Simulation summary

crystal  system  theory  remark  shortest bond length Hf-O [Å]  longest bond length Hf-O [Å]
bare monoclinic HfO2(001)  surface Hf atom (bonded to 6 O; 0.9 Å below the adsorbate-free surface's top heavy atom) beside reacted MeOH (split into CH3O (on Hf) and H (on O)), coverage 0.95 per nm²  r2SCAN+rVV10  the surface is metastable, as it has a lower form; other products may be lower  2.04  2.22